DFT (PBE) run on Sn2PbBaO6 [Amm2, orthorhombic] finished: direction-averaged hole mass mh (harmonic mean) = 1.415 m0
rev-vdW-DF2 run on B12GeC2 [Cm, monoclinic], +2.4% uniaxial strain along [001], other dimensions held (remark: doubtful) finished: direction-averaged hole mass mh (harmonic mean) = 0.679 m0
DFT (PBEsol) run on Ge2SiN4 [Cc, monoclinic], -4.5% biaxial strain in the (010) plane (remark: doubtful) finished: direction-averaged hole mass mh (harmonic mean) = 1.120 m0, energy relative to the unstrained structure = 66.25 meV atom⁻¹
DFT (PBEsol) run on ordered PbZr0.5Ti0.5O3 [Imm2, orthorhombic], +2.25% shear strain between [001] and [010] finished: direction-averaged hole mass mh (harmonic mean) = 0.551 m0, energy relative to the unstrained structure = 0.330 meV atom⁻¹, σ_shear = 0.909 GPa